First-principles data

Y2O2Se (space group I4/mmm), N on O's site by r²SCAN+rVV10, against HSE06's band edges -> depth of the impurity acceptor level above the top of the valence band 0.61 eV, depth of the defect's deepest level from the nearer band edge 0.61 eV
Cd4(BH4)I7 (space group P3m1), Na on Cd's site by r²SCAN+rVV10, against HSE06's band edges -> depth of the impurity acceptor level above the top of the valence band 0.78 eV, depth of the defect's deepest level from the nearer band edge 0.78 eV
BaDyAgSe3 (space group Cmcm), As on Se's site by r²SCAN, against HSE06's band edges (remark: 4f levels left out) -> depth of the impurity acceptor level above the top of the valence band 0.55 eV, depth of the defect's deepest level from the nearer band edge 0.55 eV
LiCuSiS3 (space group C2221), P on S's site by r²SCAN, against HSE06's band edges -> depth of the impurity acceptor level above the top of the valence band 1.29 eV, depth of the defect's deepest level from the nearer band edge 1.29 eV
LiMg3AlTe5 (space group C222), Na on Mg's site by r²SCAN, against HSE06's band edges -> depth of the impurity acceptor level above the top of the valence band 0.86 eV, depth of the defect's deepest level from the nearer band edge 0.86 eV
Na2PdBr2Cl2 (space group Cmce), S_{Cl} by r²SCAN+rVV10, against HSE06's band edges -> depth of the impurity acceptor level above the top of the valence band 1.18 eV, depth of the defect's deepest level from the nearer band edge 1.12 eV
LiAgZnGeS4 (space group Pc), Ga_{Ge} by r²SCAN, against HSE06's band edges -> depth of the impurity acceptor level above the top of the valence band 0.65 eV, depth of the defect's deepest level from the nearer band edge 0.65 eV
ordered ZnSe0.125S0.875 (space group Pmn21), P_{S} by r²SCAN+rVV10, against HSE06's band edges -> depth of the impurity acceptor level above the top of the valence band 0.49 eV, depth of the defect's deepest level from the nearer band edge 0.49 eV
BaO (space group P63/mmc), Cs_{Ba} by r²SCAN, against HSE06's band edges -> depth of the impurity acceptor level above the top of the valence band 0.46 eV, depth of the defect's deepest level from the nearer band edge 0.46 eV
CuZn2AlS4 (space group I-42m), P on S's site by r²SCAN, against HSE06's band edges -> depth of the impurity acceptor level above the top of the valence band 1.17 eV, depth of the defect's deepest level from the nearer band edge 1.17 eV
Tl2TiO3 (space group Pnma), N_{O} by r²SCAN, against HSE06's band edges -> depth of the impurity acceptor level above the top of the valence band 0.76 eV, depth of the defect's deepest level from the nearer band edge 0.76 eV
Ba2GaSbO6 (space group Fm-3m), K on Ba's site by r²SCAN, against HSE06's band edges -> depth of the impurity acceptor level above the top of the valence band 0.50 eV, depth of the defect's deepest level from the nearer band edge 0.50 eV